| Compound | Case | Method | Shortest Fe–OH bond length [angstrom] | Largest Fe–O(hydroxido) bond distance [angstrom] | Distance between iron and the coordinated water oxygen [angstrom] |
|---|---|---|---|---|---|
| [Fe(OH)3(H2O)]− in water | distorted tetrahedral, quintet | B3LYP-D4/C-PCM with no outer waters | 1.943 | 2.023 | 2.229 |